the gas-phase dissociative electron attachment e⁻ + MoCp2Me → MoCpMe⁻ + Cp was studied in B2GP-PLYP-D3(BJ)//ωB97X-D3(BJ) (remark: not checked against measurements), where its thermochemical threshold energy at 0 K equals 3.80 eV.
the gas-phase dissociative electron attachment e⁻ + ZnMe(NCO) → Zn(NCO)⁻ + CH3 was studied in CCSD(T)//ωB97X-D3(BJ) (remark: not checked against measurements), where its thermochemical threshold energy at 0 K equals 1.13 eV.